* a-InGaZnO4 obtained at a quenching rate of 3 K ps⁻¹, O atom (neighbours Ga at 1.84 Å (which has 3 O), Zn at 1.93 Å (4 O), In at 2.10 Å (6 O); 3.04 Å from the defect) at an O vacancy (charge +1; the missing O was bonded to 2 Ga and 1 Zn; nearest metals Ga at 1.6 Å, Zn at 1.7 Å, Ga at 2.1 Å, Zn at 3.6 Å and Zn at 3.6 Å): r²SCAN (remark: a learned potential made the glass; this form is never the stable one in HSE06) s-orbital spin population in the atom's PAW sphere 0.005 electrons, l = 1 projected spin population in the atom's PAW augmentation sphere 0.056 electrons